First-principles data

Crystal  Case  Functional  Remark  Result
gaseous MnMe(CO)3  name: tricarbonyl(methyl)manganese  G0W0@ωB97X-D3(BJ)//ωB97X-D3(BJ)  not checked against measurements; a ground state's spin is unsure  binding energy of occupied level 13, counted from the highest, with levels of like energy grouped 34.7 eV
gaseous SiH3(OiPr)  name: isopropoxysilane  G0W0@ωB97X-D3(BJ)//ωB97X-D3(BJ)  not checked against measurements  binding energy of occupied level 13, counted from the highest, with levels of like energy grouped 22.7 eV; binding energy of occupied level 14, counted from the highest, with levels of like energy grouped 24.9 eV; binding energy of occupied level 15, counted from the highest, with levels of like energy grouped 31.2 eV
gaseous MoCl4(OtBu)  name: (tert-butoxo)tetrachloromolybdenum  G0W0@ωB97X-D3(BJ)//ωB97X-D3(BJ)  not checked against measurements  binding energy of occupied level 13, counted from the highest, with levels of like energy grouped 13.7 eV; binding energy of occupied level 14, counted from the highest, with levels of like energy grouped 13.9 eV; binding energy of occupied level 15, counted from the highest, with levels of like energy grouped 14.2 eV; binding energy of occupied level 16, counted from the highest, with levels of like energy grouped 14.3 eV; binding energy of occupied level 17, counted from the highest, with levels of like energy grouped 14.8 eV; binding energy of occupied level 18, counted from the highest, with levels of like energy grouped 15.3 eV
gaseous Ti(OMe)3(SMe)  name: (methanethiolato)trimethoxotitanium  G0W0@ωB97X-D3(BJ)//ωB97X-D3(BJ)  not checked against measurements  binding energy of occupied level 13, counted from the highest, with levels of like energy grouped 22.0 eV; binding energy of occupied level 14, counted from the highest, with levels of like energy grouped 23.5 eV; binding energy of occupied level 15, counted from the highest, with levels of like energy grouped 30.2 eV
gaseous HfF(NMe2)3  name: tris(dimethylamido)fluorohafnium  G0W0@ωB97X-D3(BJ)//ωB97X-D3(BJ)  not checked against measurements  binding energy of occupied level 13, counted from the highest, with levels of like energy grouped 22.9 eV; binding energy of occupied level 14, counted from the highest, with levels of like energy grouped 27.1 eV; binding energy of occupied level 15, counted from the highest, with levels of like energy grouped 34.1 eV
gaseous Pd(allyl)(NH2)  name: (allyl)(amido)palladium  G0W0@ωB97X-D3(BJ)//ωB97X-D3(BJ)  not checked against measurements  binding energy of occupied level 13, counted from the highest, with levels of like energy grouped 19.3 eV; binding energy of occupied level 14, counted from the highest, with levels of like energy grouped 22.3 eV; binding energy of occupied level 15, counted from the highest, with levels of like energy grouped 24.7 eV; binding energy of occupied level 16, counted from the highest, with levels of like energy grouped 25.9 eV
gaseous PH2(hmds)  name: (bis(trimethylsilyl)amino)phosphine  G0W0@ωB97X-D3(BJ)//ωB97X-D3(BJ)  -  binding energy of occupied level 13, counted from the highest, with levels of like energy grouped 15.3 eV; binding energy of occupied level 14, counted from the highest, with levels of like energy grouped 16.6 eV; binding energy of occupied level 15, counted from the highest, with levels of like energy grouped 19.5 eV
gaseous MnCl3  name: manganese trichloride  G0W0@ωB97X-D3(BJ)//ωB97X-D3(BJ)  not checked against measurements  binding energy of occupied level 13, counted from the highest, with levels of like energy grouped 14.3 eV; binding energy of occupied level 14, counted from the highest, with levels of like energy grouped 14.4 eV; binding energy of occupied level 15, counted from the highest, with levels of like energy grouped 14.8 eV; binding energy of occupied level 16, counted from the highest, with levels of like energy grouped 15.1 eV; binding energy of occupied level 17, counted from the highest, with levels of like energy grouped 15.4 eV; binding energy of occupied level 18, counted from the highest, with levels of like energy grouped 25.0 eV
gaseous PH(NEtMe)2  name: bis(ethylmethylamino)phosphine  G0W0@ωB97X-D3(BJ)//ωB97X-D3(BJ)  -  binding energy of occupied level 13, counted from the highest, with levels of like energy grouped 18.3 eV; binding energy of occupied level 14, counted from the highest, with levels of like energy grouped 19.6 eV
gaseous GeCl(NH2)2  name: diamidochlorogermanium  G0W0@ωB97X-D3(BJ)//ωB97X-D3(BJ)  not checked against measurements  binding energy of occupied level 13, counted from the highest, with levels of like energy grouped 17.1 eV; binding energy of occupied level 14, counted from the highest, with levels of like energy grouped 17.5 eV; binding energy of occupied level 15, counted from the highest, with levels of like energy grouped 17.9 eV; binding energy of occupied level 16, counted from the highest, with levels of like energy grouped 24.5 eV; binding energy of occupied level 17, counted from the highest, with levels of like energy grouped 26.6 eV; binding energy of occupied level 18, counted from the highest, with levels of like energy grouped 27.2 eV
gaseous SiF3(OSiMe3)  name: trifluoro(trimethylsiloxy)silane  G0W0@ωB97X-D3(BJ)//ωB97X-D3(BJ)  -  binding energy of occupied level 13, counted from the highest, with levels of like energy grouped 16.8 eV; binding energy of occupied level 14, counted from the highest, with levels of like energy grouped 18.3 eV; binding energy of occupied level 15, counted from the highest, with levels of like energy grouped 18.6 eV